Calculated properties

| Compound | Symmetry | Method | Result |
|---|---|---|---|
| triclinic C10H16Cl4CuN2 | P1, triclinic | r2SCAN+rVV10 shifted to the HSE06 gap | RI at 589 nm (vibration direction 43° from a) 1.71; index of refraction at 589 nm along a principal axis tilted 41° from b 1.71; principal refractive index at 589 nm (axis inclined 20° to c) 1.73 |
| Hf3Ni2PtZn3 | P-62m | DFT-r2SCAN | hafnium 5d occupation number per atom 3.3; hafnium 5d band centre (filled states only, Fermi level at zero) -2.46 eV; nickel 3d occupation number per atom 8.8; nickel 3d band centre (filled states only, Fermi level at zero) -2.32 eV; platinum 5d occupation number per atom 9.1; platinum 5d band centre (filled states only, Fermi level at zero) -3.84 eV |
| orthorhombic gadolinium hafnium oxide (Gd2HfO5) | Pnma, orthorhombic | DFT-r2SCAN | stiffness coefficient c44 88.9 GPa; stiffness coefficient c55 47.3 GPa; stiffness coefficient c66 61.4 GPa |
| tetragonal intermetallic BaMg2InGa | I4mm, tetragonal | DFT-r2SCAN | d_NN(In–Ga) 2.74 Å; d_NN(Mg–Ga) 2.84 Å; d_NN(Ba–In) 3.66 Å |
| Mg2NiPdGe2 | Ibam | DFT-r2SCAN | principal component of the electric field gradient at the germanium site -4.74 ×10²¹ V/m²; η of the EFG at Ge 0.16; unsigned quadrupole coupling constant (QCC) of Ge 22.5 MHz; highest nuclear quadrupole resonance frequency of germanium 3.74 MHz |
| orthorhombic intermetallic BaAgSn2 | Cmcm, orthorhombic | DFT-r2SCAN | density of states at the Fermi level 0.35 per eV per atom |
| orthorhombic intermetallic LaSn | Cmcm, orthorhombic | DFT-r2SCAN | lanthanum 5d occupation number per atom 2.2; lanthanum 5d band centre (filled states only, Fermi level at zero) -1.70 eV; lanthanum 4f occupation number per atom 0.1; lanthanum 4f band centre (filled states only, Fermi level at zero) -1.34 eV; tin 5s occupation number per atom 1.4; tin 5s band centre (filled states only, Fermi level at zero) -7.28 eV |
| rhombohedral sodium thallium scandium bromide (Na2TlScBr6) | R3, rhombohedral | r2SCAN+rVV10 | E(VB) − E(VB−1) 0.55 eV |
| L10 TiGa | P4/mmm, tetragonal | DFT-r2SCAN | plasma energy 5.04 eV; Fermi velocity v_F (rms) 4.97 ×10⁵ m/s; figure of merit ρ_0λ 9.90 ×10⁻¹⁶ Ω m²; smallest intraband plasma frequency 4.44 eV; maximum Drude plasma frequency 5.31 eV; product of bulk resistivity and mean free path (ρ_0λ) along the optimal axis 8.92 ×10⁻¹⁶ Ω m² |
| tetragonal intermetallic Sr2ZnIn4Ga3 | P-4m2, tetragonal | DFT-r2SCAN | spectral width of the hyperbolic regime 0.07 eV; interband ε_2 averaged over 800–2500 nm 24 |
| rhombohedral CdHf(BO3)2 | R-3, rhombohedral | r2SCAN + spin-orbit coupling | valence-band spin-splitting energy 0.00 meV; VB spin-splitting coefficient α 0.00 eV Å; conduction-electron spin splitting 0.00 meV; spin-splitting coefficient α_CB 0.00 eV Å |
| trigonal silver palladium selenide (AgPd2Se3) | P-3m1, trigonal | DFT-r2SCAN | mean Bader charge on silver atoms 0.36 e; mean Bader charge on palladium atoms 0.18 e; mean Bader charge on selenium atoms -0.24 e |
| triclinic lead indium titanium iodide (PbInTiI6) | P1, triclinic | r2SCAN+U+rVV10 | VB effective density of states at room temperature 1.3e+20 cm⁻³; valence-band separation E_v1 − E_v2 within the VBM spin channel 0.22 eV; energy distance to the opposite-spin VBM 0.09 eV |
| orthorhombic gadolinium bismuth fluoride (GdBiF6) | Amm2, orthorhombic | DFT-r2SCAN | spin splitting between the valence band edges 0.03 eV; CBM offset between the two spin channels 0.09 eV |
| hexagonal intermetallic ErPdPb | P-62m, hexagonal | DFT-r2SCAN | spectral reflectance R(λ) at 450 nm 45 %; spectral reflectance R(λ) at 550 nm 49 %; spectral reflectance R(λ) at 633 nm 61 %; spectral reflectance R(λ) at 650 nm 62 % |
| tetragonal intermetallic FeNi6Pt | P4/mmm, tetragonal | DFT-r2SCAN | cell volume per atom 11.4 Å³ per atom |
| orthorhombic intermetallic TiFe3 | Cmcm, orthorhombic | DFT-r2SCAN | principal component of the electric field gradient at the titanium site -0.40 ×10²¹ V/m²; η of the EFG at Ti 0.20; unsigned quadrupole coupling constant (QCC) of Ti 2.38 MHz; highest nuclear quadrupole resonance frequency of titanium 0.508 MHz |
| triclinic CuFe2H2As2O10 | P-1, triclinic | r2SCAN+U | arsenic 4s occupation number per atom 0.5; arsenic 4s band centre (filled states only, valence band top at zero) -10.09 eV; arsenic 4p occupation number per atom 1.2; arsenic 4p band centre (filled states only, valence band top at zero) -6.01 eV; oxygen 2p occupation number per atom 5.0; oxygen 2p band centre (filled states only, valence band top at zero) -3.58 eV |
| monoclinic Ba6OSe3S2 | C2/m, monoclinic | DFT-HSE06 | theoretical bandgap energy 2.77 eV |
| orthorhombic rhodium telluride (Rh2Te) | Pnma, orthorhombic | DFT-r2SCAN | rhodium 4d occupation number per atom 8.5; rhodium 4d band centre (filled states only, Fermi level at zero) -2.37 eV; tellurium 5s occupation number per atom 1.6; tellurium 5s band centre (filled states only, Fermi level at zero) -13.35 eV; tellurium 5p occupation number per atom 3.8; tellurium 5p band centre (filled states only, Fermi level at zero) -5.73 eV |
| monoclinic calcium zinc germanide (CaZnGe2) | P21/m, monoclinic | DFT-r2SCAN | spectral reflectance R(λ) at 450 nm 48 %; spectral reflectance R(λ) at 550 nm 46 %; spectral reflectance R(λ) at 633 nm 48 %; spectral reflectance R(λ) at 650 nm 48 % |
| monoclinic rubidium thallium beryllium chloride (RbTlBeCl4) | P21/m, monoclinic | r2SCAN+rVV10 | energy above the ground-state hull 11 meV atom⁻¹; atomization energy per atom 3.56 eV/atom; ρ 3.91 g cm⁻³; SOC-corrected formation energy -1.771 eV/atom |
| YMg2Au8 | C2/m | DFT-r2SCAN | interband ε_2 averaged over 800–2500 nm 49 |
| monoclinic rubidium antimonide (RbSb) | P21/c, monoclinic | r2SCAN+rVV10 | minimum Sb–Sb interatomic distance 2.85 Å; d_NN(Rb–Sb) 3.65 Å |
| monoclinic intermetallic NiRh2Sn4 | C2/m, monoclinic | DFT-r2SCAN | tin 5p occupation number per atom 2.5; tin 5p band centre (filled states only, Fermi level at zero) -3.18 eV |
| orthorhombic strontium palladium platinum oxide (SrPdPt2O6) | Cmmm, orthorhombic | DFT-r2SCAN | elastic shear modulus 62.7 GPa; elastic modulus (E) 170 GPa; Poisson ratio (ν) 0.35; ρ 9.18 g cm⁻³; incompressibility K 193 GPa; universal anisotropy 1.1 |
| monoclinic strontium lanthanum nitride (Sr3La2N4) | C2/m, monoclinic | DFT-r2SCAN | solar absorptance α_s (opaque) 74 %; light transmittance τ_v of a 10 nm layer 55 %; spectral width of the hyperbolic regime 0.00 eV; interband ε_2 averaged over 800–2500 nm 4.2 |
| tetragonal calcium bismuth telluride (Ca3BiTe4) | I4/mmm, tetragonal | r2SCAN+rVV10 | cell volume per atom 32.7 Å³ per atom |
| rhombohedral scandium hafnium tantalum nitride (Sc3Hf4TaN8) | R-3m, rhombohedral | DFT-r2SCAN | Im ε_inter at ħω = 3 eV 1.4; Im ε_inter at ħω = 5 eV 3.6 |
| orthorhombic nickel aluminum germanide (Ni4AlGe) | Pmc21, orthorhombic | DFT-r2SCAN | elastic shear modulus 73.5 GPa; elastic modulus (E) 196 GPa; Poisson ratio (ν) 0.33; ρ 8.17 g cm⁻³; incompressibility K 192 GPa; universal anisotropy 0.67 |
| orthorhombic rhodium chromium silicide (Rh2CrSi) | Cmcm, orthorhombic | DFT-r2SCAN | d_NN(Rh–Si) 2.41 Å; d_NN(Rh–Cr) 2.65 Å |
| C20H34N2NiO10 | P-1 | r2SCAN+rVV10 shifted to the HSE06 gap | refractive index extrapolated to infinite wavelength 1.65; electronic contribution to the dielectric constant 2.74; refractive index at 589 nm 1.68; double refraction at long wavelengths 0.139; optical anisotropy Δn (589 nm) 0.155; Abbe number V_d 43 |